First-principles data

When the gas-phase reaction of Ti(CH$_3$CH(CH$_3$)O)4 with CH$_3$OH to form Ti(CH$_3$CH(CH$_3$)O)3(CH$_3$O) and CH$_3$CH(CH$_3$)OH is calculated with transition-state theory with Eckart tunneling on ωB97M-V//ωB97X-D3(BJ) (remark: this method missed its lab check on rates), the log10 k at 100 °C (high-pressure limit, k in cm³ molecule⁻¹ s⁻¹) is -16.3, the log10 k at 200 °C (high-pressure limit, k in cm³ molecule⁻¹ s⁻¹) is -16.1, the log10 k at 300 °C (high-pressure limit, k in cm³ molecule⁻¹ s⁻¹) is -15.9 and the log10 k at 400 °C (high-pressure limit, k in cm³ molecule⁻¹ s⁻¹) is -15.8. When iridium solute at the Σ5 (310)[001] coincidence-site-lattice symmetric tilt boundary in bcc molybdenum (0.78 nm² per solute atom) is calculated with PBEsol (remark: only its sign in r2SCAN was checked against measurements), the ΔW$_{sep}$ per solute atom (Rice-Wang), solute at the most stable site of either fracture surface, negative for embrittlement is -0.16 eV. When a defect pair of silicon at the gallium position and carbon at the oxygen position (Si$_\text{Ga}$–C$_\text{O}$) in β-Ga$_2$O$_3$ (C2/m) (charge state -1, occupying a 4-coordinated O site and a 4-coordinated Ga site, Cs point symmetry) is calculated with HSE06 at r2SCAN's lattice, the ⟨d(Si–O)⟩ over 3 O neighbors of the defect Si is 1.687 Å and the d(C–Si) at the defect is 1.767 Å. When I elimination from adsorbed SiH$_2$I$_2$ to adsorbed SiH$_2$I on Si-terminated PtSi(011) (lattice axes b < a < c) carrying 15.8 preadsorbed Si/nm² (simulation cell of 1.58 nm² in the surface plane) is calculated with RPBE//rev-vdW-DF2 (remark: not checked against measurements; the surface itself rearranges; the layer rearranges into a lower form than its reference; the search may have missed a lower arrangement of the layer), the reaction energy with each species adsorbed separately is -1.38 eV. We ran PBE0-D3(BJ)//ωB97X-D3(BJ) on the gas-phase ligand exchange Rh(acac)(cod) + AlH(CH3)2 → RhH(cod) + Al(acac)(CH3)2 (acac: acetylacetonate, cod: 1,5-cyclooctadiene) (remark: not checked against measurements) and found that its H(products) − H(reactants) at 298 K is -80.7 kJ/mol. When manganese at the silicon position (Mn$_\text{Si}$) in Ti$_3$SiC$_2$ (P6$_3$/mmc) is calculated with RPBE on r2SCAN geometries, the μ(Mn) is 3.07 μB. When an N atom (bonded to 2 C and Hf; one of 2 alike) of intact adsorbed HfCp(NMe2)3 on hydroxylated anatase TiO2(001), with 4.7 terminal OH per nm² (coverage 0.78 per nm²) is calculated with r2SCAN on r2SCAN+rVV10 geometries (remark: the real surface's full reconstruction is left out; at best metastable, as a reacted form is lower), the Bader charge on N in the ground state is -1.27 e, the Bader charge on N in the core-hole state, including the charge of the hole is -1.19 e, the core-hole-induced increase in the adsorbate's Bader electron count (overestimates CT) is 0.11 and the peak-to-peak variation of the initial-state nitrogen 1s shift among like atoms is 0.14 eV. We ran optB88-vdW//rev-vdW-DF2 on Si$_2$H$_6$ on NiSi(111) with mixed Ni/Si termination and a Me-amd precoverage of 1.9 per nm² (1.54 nm² cell, Me-amd: N,N'-dimethylacetamidinate) (remark: the same calculation in rev-vdW-DF2 missed its lab check on clean surfaces; an adsorbed state may be short-lived; the search may have missed a lower arrangement of the layer; the clean surface's cell may differ in width; it binds differently on the clean surface) and found that its ΔΔE_ads vs. clean surface (positive = weaker binding) is -0.30 eV. We ran r²SCAN on magnesium at the silicon position (Mg$_\text{Si}$) in Ni$_2$Si (Pnma) (remark: not checked against measurements) and found that its heat of solution of magnesium (references: bulk Mg and bulk Si) is 1.15 eV. We ran HSE06 on a defect pair of an oxygen-site vacancy and lanthanum at the hafnium position (V$_\text{O}$–La$_\text{Hf}$) in hafnon (HfSiO$_4$) (q = -2, S = 1/2, approximate Cs symmetry) and found that its sum of Hf atomic spin populations is 0.42 electrons, its sum of La atomic spin populations is 0.16 electrons, its sum of O atomic spin populations is 0.25 electrons and its sum of Si atomic spin populations is 0.16 electrons. When NO adsorbed on bare In0.5Ga0.5As(110) (coverage 0.69 per nm², intact) is calculated with r2SCAN+rVV10 (remark: the alloy is an ordered stand-in; a bond of the surface opens), the net charge of the adsorbed species by Bader partitioning is -1.51 e, the change in vacuum level on adsorption is 0.04 eV and the unsigned net spin moment of the adsorbate by Hirshfeld population analysis is 0.41 μB. We ran RPBE on Ge segregant at the Σ11 (113)[1-10] STGB in fcc Cu (0.85 nm² per solute atom) (remark: only its sign in r2SCAN was checked against measurements) and found that its ΔW$_{sep}$ per solute atom (Rice-Wang), solute at the most stable site of either fracture surface, negative for embrittlement is -0.61 eV. When ScPtGa (Pnma) is calculated with RPBE (remark: not checked against measurements), the specific Sharvin conductance, (001) plane is 0.377 ×10¹⁵ S/m², the specific Sharvin conductance, (100) plane is 0.628 ×10¹⁵ S/m², the specific Sharvin conductance, (010) plane is 0.517 ×10¹⁵ S/m², the specific Sharvin conductance, (110) plane is 0.592 ×10¹⁵ S/m², the specific Sharvin conductance, (101) plane is 0.575 ×10¹⁵ S/m² and the specific Sharvin conductance, (011) plane is 0.493 ×10¹⁵ S/m². When an extra Be atom in amorphous Ru72B28 (relaxed from the largest voids, mean over sites) is calculated with RPBE on r2SCAN geometries (remark: not checked against measurements; a learned potential made the glass), the formation energy in the Be-rich limit (bulk Be reference) is -0.59 eV and the solution energy at the saddle point of the lowest-barrier hop, relative to bulk Be is 0.57 eV. When an O atom (bonded to 2 In and 2 Ga; 3.99 Å from the defect) at interstitial H (charge -1; as a hydroxyl; nearest metals Ga at 2.3 Å, Ga at 2.5 Å, Ga at 2.5 Å, Ga at 2.6 Å and In at 3.0 Å) in amorphous indium-gallium oxide (1:2 In:Ga) is calculated with r²SCAN (remark: not checked against measurements; a learned potential made the glass; metals trap two of the electrons, and in HSE06 such forms are almost never as stable as charge +1; includes a lasting rearrangement of the glass; without the cell's charged background, about 0.2 eV higher per unit of positive charge; with the core hole its sign may differ), the initial-state ΔBE(O 1s) vs. the O mean in the defect-free film is -0.29 eV and the initial-state O 1s core-level binding energy shift relative to the same atom in the defect-free structure is 0.12 eV. We ran CCSD(T)//ωB97X-D3(BJ) on the bimolecular gas-phase insertion step SiHCl + GaF$_3$ → Ga(SiHClF)F$_2$ and found that its H(products) − H(reactants) at 298 K is -271.9 kJ/mol.